## non-crystalline In–Ga–Zn oxide with [In]:[Ga]:[Zn] = 2:3:1, O atom (bonded to 2 In and 1 Ga; 3.23 Å from the defect) at an O vacancy holding one H (charge +1; as H on metal; the missing O was bonded to 1 In and 2 Ga; nearest metals Ga at 1.8 Å, In at 1.9 Å, Ga at 2.8 Å, Ga at 3.3 Å and Ga at 3.4 Å)
r²SCAN results
remark: not checked against measurements; a learned potential made the glass; without the cell's charged background, about 0.2 eV higher per unit of positive charge; with the core hole its sign may differ
initial-state oxygen 1s core-electron binding energy minus its mean value in the film without defects: -0.31 eV
ΔEB(O 1s, initial state) with respect to the same site in the defect-free cell: 0.05 eV

## amorphous InGaZnO₄ (a-InGaZnO₄), O atom (bonded to 2 In and 1 Ga; 2.87 Å from the defect) at an O vacancy with one H 2.3 Å away (charge -1; as H on metal; the missing O was bonded to 1 In and 2 Ga; the metals nearest to the vacant site are Ga at 1.5 Å, Zn at 1.6 Å, Zn at 2.3 Å, Ga at 2.5 Å and Ga at 3.0 Å)
r²SCAN results
remark: not checked against measurements; a learned potential made the glass; metals trap two of the electrons, and in HSE06 such forms are almost never as stable as charge +1; without the cell's charged background, about 0.2 eV higher per unit of positive charge; with the core hole its sign may differ
initial-state oxygen 1s core-electron binding energy minus its mean value in the film without defects: -0.17 eV
ΔEB(O 1s, initial state) with respect to the same site in the defect-free cell: -0.36 eV

## non-crystalline In–Ga–Zn oxide with [In]:[Ga]:[Zn] = 2:1:2, O atom (bonded to 2 In, 1 Ga and 1 Zn; 3.25 Å from the defect) at an O vacancy holding two H (charge +2; as one H on metal and a hydroxyl; the missing O was bonded to 3 In and 1 Zn; nearest metals Zn at 1.9 Å, In at 2.1 Å, In at 2.2 Å, Ga at 3.7 Å and In at 3.8 Å)
r²SCAN results
remark: not checked against measurements; a learned potential made the glass; without the cell's charged background, about 0.2 eV higher per unit of positive charge; with the core hole its sign may differ
initial-state oxygen 1s core-electron binding energy minus its mean value in the film without defects: 0.28 eV
ΔEB(O 1s, initial state) with respect to the same site in the defect-free cell: 0.76 eV

## amorphous In-Ga-O with In:Ga = 2:1, O atom (bonded to 2 In and 1 Ga; 2.53 Å from the defect) at interstitial H (charge -1; as H on metal; nearest metals In at 1.8 Å, In at 1.8 Å, Ga at 3.0 Å, Ga at 3.1 Å and In at 3.3 Å)
r²SCAN results
remark: not checked against measurements; a learned potential made the glass; usually not the lowest form at this charge; without the cell's charged background, about 0.2 eV higher per unit of positive charge; with the core hole its sign may differ
initial-state oxygen 1s core-electron binding energy minus its mean value in the film without defects: -0.10 eV
ΔEB(O 1s, initial state) with respect to the same site in the defect-free cell: -0.17 eV

## amorphous In-Zn oxide (In:Zn = 1:3), O atom (bonded to 2 In and 2 Zn; 3.40 Å from the defect) at an O vacancy holding two H (charge 0; as two H on metals; the missing O was bonded to 3 In and 1 Zn; nearest metals In at 1.7 Å, Zn at 2.3 Å, In at 2.4 Å, In at 2.7 Å and In at 3.6 Å)
r²SCAN results
remark: not checked against measurements; a learned potential made the glass; with the core hole its sign may differ
initial-state oxygen 1s core-electron binding energy minus its mean value in the film without defects: 0.16 eV
ΔEB(O 1s, initial state) with respect to the same site in the defect-free cell: -0.01 eV

## non-crystalline In–Ga–Zn oxide with [In]:[Ga]:[Zn] = 10:1:1, O atom (bonded to 3 In and 1 Zn; 2.81 Å from the defect) at an O vacancy holding one H (charge +1; as H on metal; the missing O was bonded to 3 In and 1 Ga; nearest metals Ga at 1.8 Å, In at 2.2 Å, In at 2.5 Å, In at 2.8 Å and In at 3.6 Å)
r²SCAN results
remark: not checked against measurements; a learned potential made the glass; the structure isn't a minimum in HSE06; without the cell's charged background, about 0.2 eV higher per unit of positive charge; with the core hole its sign may differ
initial-state oxygen 1s core-electron binding energy minus its mean value in the film without defects: 0.67 eV
ΔEB(O 1s, initial state) with respect to the same site in the defect-free cell: -0.11 eV

## amorphous In-Zn-O with In:Zn = 2:1, O atom (bonded to 4 In; 3.16 Å from the defect) at interstitial H (charge -1; as H on metal; nearest metals In at 1.9 Å, In at 2.0 Å, In at 2.2 Å, In at 3.0 Å and Zn at 3.3 Å)
r²SCAN results
remark: not checked against measurements; a learned potential made the glass; usually not the lowest form at this charge; includes a lasting rearrangement of the glass; without the cell's charged background, about 0.2 eV higher per unit of positive charge; with the core hole its sign may differ
initial-state oxygen 1s core-electron binding energy minus its mean value in the film without defects: -0.34 eV
ΔEB(O 1s, initial state) with respect to the same site in the defect-free cell: 0.14 eV

## amorphous Ga₂O₃ (a-Ga₂O₃), O atom (bonded to 3 Ga; 3.91 Å from the defect) at interstitial H (charge +1; as a hydroxyl; nearest metals Ga at 2.4 Å, Ga at 2.4 Å, Ga at 2.6 Å, Ga at 2.7 Å and Ga at 3.4 Å)
r²SCAN results
remark: not checked against measurements; a learned potential made the glass; without the cell's charged background, about 0.2 eV higher per unit of positive charge; with the core hole its sign may differ
initial-state oxygen 1s core-electron binding energy minus its mean value in the film without defects: 0.12 eV
ΔEB(O 1s, initial state) with respect to the same site in the defect-free cell: 0.06 eV

## amorphous Ga-Zn-O with Ga:Zn = 1:2, O atom (bonded to 1 Ga and 2 Zn; 2.00 Å from the defect) at interstitial H (charge -1; as a hydroxyl; nearest metals Ga at 2.3 Å, Ga at 2.5 Å, Ga at 2.5 Å, Zn at 3.0 Å and Zn at 3.5 Å)
r²SCAN results
remark: not checked against measurements; a learned potential made the glass; metals trap two of the electrons, and in HSE06 such forms are almost never as stable as charge +1; without the cell's charged background, about 0.2 eV higher per unit of positive charge; with the core hole its sign may differ
initial-state oxygen 1s core-electron binding energy minus its mean value in the film without defects: -0.15 eV
ΔEB(O 1s, initial state) with respect to the same site in the defect-free cell: 0.26 eV

## non-crystalline In–Ga–Zn oxide with [In]:[Ga]:[Zn] = 1:4:1, O atom (bonded to 1 In, 1 Ga and 2 Zn; 3.80 Å from the defect) at an O vacancy (charge 0; the missing O was bonded to 3 Ga; nearest metals Ga at 2.2 Å, Ga at 2.3 Å, Ga at 2.3 Å, Zn at 2.8 Å and Ga at 3.1 Å)
r²SCAN results
remark: not checked against measurements; a learned potential made the glass; includes a lasting rearrangement of the glass; with the core hole its sign may differ
initial-state oxygen 1s core-electron binding energy minus its mean value in the film without defects: -0.17 eV
ΔEB(O 1s, initial state) with respect to the same site in the defect-free cell: -0.31 eV

## amorphous In-Zn-O with In:Zn = 5:1, O atom (bonded to 3 In and 1 Zn; 3.14 Å from the defect) at interstitial H (charge +1; as a hydroxyl; nearest metals Zn at 2.4 Å, In at 2.6 Å, In at 2.7 Å, In at 2.8 Å and Zn at 2.8 Å)
r²SCAN results
remark: not checked against measurements; a learned potential made the glass; without the cell's charged background, about 0.2 eV higher per unit of positive charge; with the core hole its sign may differ
initial-state oxygen 1s core-electron binding energy minus its mean value in the film without defects: 0.05 eV
ΔEB(O 1s, initial state) with respect to the same site in the defect-free cell: 0.01 eV

## amorphous Ga-Zn-O with Ga:Zn = 1:1, O atom (bonded to 2 Ga and 1 Zn; 2.84 Å from the defect) at an O vacancy holding one H (charge +1; as H on metal; the missing O was bonded to 2 Ga and 1 Zn; nearest metals Ga at 1.6 Å, Ga at 2.0 Å, Zn at 2.5 Å, Zn at 3.1 Å and Zn at 3.3 Å)
r²SCAN results
remark: not checked against measurements; a learned potential made the glass; without the cell's charged background, about 0.2 eV higher per unit of positive charge; with the core hole its sign may differ
initial-state oxygen 1s core-electron binding energy minus its mean value in the film without defects: -0.13 eV
ΔEB(O 1s, initial state) with respect to the same site in the defect-free cell: 0.31 eV

## amorphous Ga-Zn-O with Ga:Zn = 2:1, O atom (bonded to 2 Ga and 1 Zn; 3.04 Å from the defect) at an O vacancy holding one H (charge +1; as H on metal; the missing O was bonded to 2 Ga and 1 Zn; nearest metals Ga at 1.8 Å, Zn at 2.1 Å, Ga at 2.7 Å, Ga at 3.6 Å and Ga at 3.6 Å)
r²SCAN results
remark: not checked against measurements; a learned potential made the glass; without the cell's charged background, about 0.2 eV higher per unit of positive charge; with the core hole its sign may differ
initial-state oxygen 1s core-electron binding energy minus its mean value in the film without defects: 0.29 eV
ΔEB(O 1s, initial state) with respect to the same site in the defect-free cell: 0.17 eV

## non-crystalline In–Ga–Zn oxide with [In]:[Ga]:[Zn] = 2:1:3, O atom (neighbours Zn at 1.88 Å (which has 4 O), Zn at 1.90 Å (4 O), In at 2.15 Å (5 O); 3.49 Å from the defect) at an O vacancy holding one H (charge -1; as H on metal; the missing O was bonded to 3 In and 1 Zn; nearest metals In at 2.0 Å, Zn at 2.4 Å, In at 2.4 Å, In at 2.5 Å and Zn at 2.9 Å)
r²SCAN results
remark: not checked against measurements; a learned potential made the glass; metals trap two of the electrons, and in HSE06 such forms are almost never as stable as charge +1; includes a lasting rearrangement of the glass; without the cell's charged background, about 0.2 eV higher per unit of positive charge; with the core hole its sign may differ
initial-state oxygen 1s core-electron binding energy minus its mean value in the film without defects: -0.38 eV
ΔEB(O 1s, initial state) with respect to the same site in the defect-free cell: -0.68 eV

## amorphous In-Ga-O with In:Ga = 1:2, O atom (bonded to 2 In and 1 Ga; to 1 In and 2 Ga without the defect; 2.37 Å from the defect) at an O vacancy (charge +2; the missing O was bonded to 2 In and 1 Ga; nearest metals Ga at 2.1 Å, In at 2.2 Å, In at 2.4 Å, Ga at 2.9 Å and Ga at 3.4 Å)
r²SCAN results
remark: not checked against measurements; a learned potential made the glass; without the cell's charged background, about 0.2 eV higher per unit of positive charge; with the core hole its sign may differ
initial-state oxygen 1s core-electron binding energy minus its mean value in the film without defects: -0.34 eV
ΔEB(O 1s, initial state) with respect to the same site in the defect-free cell: -0.16 eV

## amorphous In-Zn-O with In:Zn = 1:1, O atom (bonded to 2 In and 2 Zn; 3.63 Å from the defect) at an O vacancy (charge 0; the missing O was bonded to 1 In and 3 Zn; nearest metals In at 1.5 Å, Zn at 1.9 Å, Zn at 2.2 Å, Zn at 2.9 Å and Zn at 3.3 Å)
r²SCAN results
remark: not checked against measurements; a learned potential made the glass; with the core hole its sign may differ
initial-state oxygen 1s core-electron binding energy minus its mean value in the film without defects: -0.27 eV
ΔEB(O 1s, initial state) with respect to the same site in the defect-free cell: -0.05 eV